r2SCAN predicts that monoclinic KLiTaNbO6 in C2 (remark: doubtful: it includes the strain energy of another functional's geometry) has a ΔE_mix vs. C2 KLiTa2O6 and C2 KLiNb2O6 of -1.401 meV per atom.